Calculated properties

We ran rev-vdW-DF2//r2SCAN+rVV10 on the etch step (*O)2Si(OH)2 + H2O(g) → (*O)Si(OH)3 + *OH (H2O breaking the Si-O back bond; once the site has reacted with 1 H2O) on amorphous SiO2 surface with 1.4 free OH/nm² (at the Si that starts bonded to O at 1.61, O at 1.62, O at 1.63 and O at 1.63 Å, whose 1.63 Å bond breaks, 1.45 nm² cell) (remark: not checked against measurements; one patch of a glass that a learned potential made; one site of one small amorphous model; the surface is metastable, as it has a lower form) and found that its pre-reaction adsorption energy (negative = favorable) is -0.63 eV, its energy of reaction (infinitely separated reactants to product) is -0.22 eV and its E(product) − E(separated reactants) at the best site found is -0.46 eV.
When a surface O atom (bonded to Hf, and to Nb of the adsorbate; accepting an H bond from O; level with the adsorbate-free surface's top heavy atom) beside intact adsorbed NbCl5 on non-crystalline HfO2 carrying 6.7 OH per nm² of surface (coverage 0.84 per nm²) is calculated with r2SCAN+rVV10 (remark: one small patch, and a learned potential made the glass; a bond of the surface opens), the O-Hf bond distance is 2.10 Å, the O(surface)-Nb(adsorbate) bond distance is 1.87 Å and the H···A distance as acceptor A in O–H···A is 1.48 Å.
When a carbon-on-oxygen substitution in tetragonal rutile SnO2 (charge +3, spin 1/2, about C1 symmetry, nucleus: C with 2 O at 1.37 to 1.38 Å and 1 Sn at 2.18 Å, part of the defect and with the most spin) is calculated with r2SCAN on HSE06 geometries (remark: this charge is never the stable one; a lower, rearranged state exists), the site spin magnetisation (Voronoi-cell integration) is 0.486 electrons.
We ran RPBE on Bi impurity at the Σ9 (114)[1-10] symmetric tilt grain boundary in body-centered cubic Mo (one solute atom per 0.84 nm²) (remark: only its sign in r2SCAN was checked against measurements) and found that its change in Griffith work of interfacial separation per solute atom (Rice-Wang, negative if embrittling), solute kept at the site where cleavage finds it is -1.90 eV.
We ran DD-r2SCAN + one-dimensional multiphonon theory with HSE06 coupling on Si on N's site next to interstitial H in beta-Si3N4 (P63/m) (on the N site with 3 Si neighbours at a mean 1.74 Å, net spin 1 μB at charge -1 and 0 μB at charge -2, in a metastable form at charge -1) (remark: one charge is never the lowest (negative U); the pair isn't bound at some charges; depends on where the coupling is taken; such values missed their lab check badly, and real capture can be far faster) and found that its electron capture cross-section σ_n at room temperature via direct multiphonon emission, defect charge q = -1 before capture is 6e-21 cm².
When one Pt atom adsorbed on the W(110) slab with an applied equibiaxial tensile strain of 1.5% is calculated with DFT-PBEsol (remark: not checked against measurements), the hopping barrier along the easiest diffusion direction is 0.620 eV.
When the ligand transfer F* + NbCl5 → Cl* + NbFCl4, which hands Cl to a top Zr atom (originally bonded to 5 F and 3 O) on ZrO2(-111) (monoclinic, fluorinated surface, 18.0 F/nm²) (1.33 nm² cell) is calculated with HSE06-D3(BJ)//r2SCAN+rVV10 (remark: not checked against measurements; other bonds change too; the product has a lower form; the starting site has a lower form; the surface is metastable, as it has a lower form), the ΔE (separated reactants → separated products) is 0.90 eV and the reaction energy of the product desorption step is 1.38 eV.
When the gas-phase dissociative ionization e⁻ + Te(NH2)(OtBu) → Te(NH2)⁺ + OtBu + 2 e⁻ is calculated with CCSD(T)//ωB97X-D3(BJ) (remark: not checked against measurements; a ground state's spin is unsure), the thermochemical threshold at 0 K is 10.64 eV.